Calculated properties

Task: estimate the DFT-LDA result for a (110)-oriented cubic K3Sb surface (Fm-3m) (11.6 Å slab).
Answer: mean distance to the closest neighbouring atom 3.429 Å and extent of the slab's atomic coordinates along the surface normal 9.618 Å

Task: estimate the GGA-PBEsol result for the (11-20) surface of Ga5P2As3 (R3m) (7.9 Å film).
Answer: mean distance to the closest neighbouring atom 2.382 Å, extent of the slab's atomic coordinates along the surface normal 6.589 Å and shortest interatomic contact 2.320 Å